* alpha-tin monoxide: optB86b-vdW Hill-averaged shear modulus G_H 26.25 GPa, modulus of elasticity (Hill average) 65.47 GPa, elastic modulus C11 98.97 GPa, elastic modulus C12 88.54 GPa, elastic modulus C13 16.03 GPa, elastic modulus C33 38.27 GPa
* Ti2NbCN2 [Imm2]: PET-OMAD-S (machine-learned potential) Hill-averaged shear modulus G_H 162.0 GPa, modulus of elasticity (Hill average) 402.1 GPa, Poisson's ratio ν_H in the Hill approximation 0.241, v_L (polycrystal) 8.631 km/s, speed of sound (shear waves, polycrystal) 5.042 km/s, Θ_D (elastic) 774.5 K
* SrC2-II [C2/c]: MACE-MPA-0 (machine-learned potential) Hill-averaged shear modulus G_H 18.92 GPa, modulus of elasticity (Hill average) 50.86 GPa
* CaZnPt2F12 [P-1]: PET-MAD-S 1.6 (machine-learned potential) Hill-averaged shear modulus G_H 20.41 GPa, modulus of elasticity (Hill average) 50.23 GPa, Poisson's ratio ν_H in the Hill approximation 0.231, v_L (polycrystal) 3.210 km/s, speed of sound (shear waves, polycrystal) 1.899 km/s, Θ_D (elastic) 264.5 K
* Ga3V3N8 [P-6]: PET-OMAD-S (machine-learned potential) Hill-averaged shear modulus G_H 41.38 GPa, modulus of elasticity (Hill average) 114.1 GPa, elastic modulus C11 208.5 GPa, elastic modulus C12 135.8 GPa, elastic modulus C13 113.4 GPa, elastic modulus C33 276.7 GPa
* NbAs [I41md]: PBEsol Hill-averaged shear modulus G_H 94.99 GPa, modulus of elasticity (Hill average) 241.9 GPa, elastic modulus C11 291.1 GPa, elastic modulus C12 155.1 GPa, elastic modulus C13 122.6 GPa, elastic modulus C33 235.0 GPa
* barium iron niobate [P4/mmm]: CHGNet 0.3.0 (machine-learned potential) Hill-averaged shear modulus G_H 62.32 GPa, modulus of elasticity (Hill average) 161.2 GPa, elastic modulus C11 247.8 GPa, elastic modulus C12 90.42 GPa, elastic modulus C13 82.98 GPa, elastic modulus C33 176.0 GPa
* manganese metasilicate [R-3]: SevenNet-0 (machine-learned potential) Hill-averaged shear modulus G_H 68.13 GPa, modulus of elasticity (Hill average) 181.4 GPa, elastic modulus C11 363.9 GPa, elastic modulus C12 163.4 GPa, elastic modulus C13 90.33 GPa, elastic modulus C33 251.1 GPa